Calculated properties

Bi2W3O10(TeO3)2 (C2/c, #15) by DFT (r2SCAN) -> m_h at 2° to [001] 3.4 m_0, hole mass along the b-axis 6.3 m_0, m_h* (2° from a*) 34 m_0